compound; symmetry; system; method; remark; result; lab value
La5Tl3; C2/c; neutral Tl interstitial (Tl_i), 32 atoms per supercell; TM; -; density of electronic states g(E) within roughly 0.4 eV on either side of the Fermi level 1.024 states/eV per atom; -
Ni2PtF8 (100) surface; C2/m; 9.2 Å slab; DFT (PBEsol); not the ground state; VBM depth below vacuum 6.9 eV; -
Ti4Nb3Pd; Pmmm; neutral Pd-on-Nb antisite (Pd_Nb) (site 1 of 2), 32-atom supercell, elemental reference states; DFT (PBEsol); -; formation energy E_f -1.6 eV; -
Hf4TiC5; -; (100) film, about 7 Å thick ({310} on the underlying cubic axes); DFT (r2SCAN); -; density of electronic states g(E) within roughly 0.2 eV on either side of the Fermi level 0.102 states/eV per atom; -
Zr3Fe2Cu (110) surface; P4/mmm; 6.6 Å slab; DFT (PBEsol); -; density of electronic states g(E) within roughly 0.2 eV on either side of the Fermi level 0.869 states/eV per atom; -
Ti2TaNb3 (010) surface; P-1; 5.3 Å slab; DFT (PBEsol); -; work function 3.8 eV; -
TaMo5 (10-10) surface; P-3m1; 15.5 Å slab; DFT (PBEsol); -; E_surf 3.3 J m-2; -
La2Pt3NiIn2 (11-20) surface; P3m1; 6.9 Å slab; DFT (r2SCAN); -; work function 3.3 eV; -
rock-salt InN; Fm-3m; Se substituting for In, 1 in 16; hybrid DFT (HSE06); -; "calculated maximum gap around the Fermi energy 0.782 eV; calculated gap between the highest occupied and lowest unoccupied levels 0.000 eV"; undoped InN (wurtzite, P63mc): band gap 0.7 eV (298 K, approximate)
CoPt2Cu4; Immm; (010) surface, 9.0 Å film; DFT (PBEsol); -; E_surf 2.0 J m-2; -
Ba2CuO2F2; I4/mmm; neutral Cu vacancy, 35-atom cell; DFT (r2SCAN); -; "mean outward NN displacement Δr around the defect 0.207 Å; max. displacement of host atoms 0.207 Å"; -
Mo3ReS4Se4; Pmm2; neutral Se-site vacancy (V_Se) (next to 3 Mo), 24 atoms per supercell; TM; -; density of electronic states g(E) within roughly 0.4 eV on either side of the Fermi level 0.340 states/eV per atom; -
K3Ta2NbO9; Cmmm; neutral O vacancy (site 2 of 4), 30-atom cell, from the pure elements; r²SCAN+rVV10; -; formation energy E_f 6.2 eV; -
Ti2PdCu2; P4/nmm; neutral Ti vacancy (10-fold site), 40-atom cell; DFT (r2SCAN); -; density of electronic states g(E) within roughly 0.4 eV on either side of the Fermi level 0.562 states/eV per atom; -
NiAs-type AlP (10-10) surface; -; 9.3 Å slab; hybrid DFT (HSE06); doubtful: it includes the strain energy of another functional's geometry; E_surf 1.2 J m-2; -
Li4SrBi2; R-3m; -; PET-MAD-S 1.6 (machine-learned potential); -; "elastic stiffness constant C44 15.19 GPa; ν_H 0.194; longitudinal wave speed c_L in a polycrystal 3.291 km/s; speed of sound (shear waves, polycrystal) 2.027 km/s; Debye temperature from elastic constants 229.0 K"; -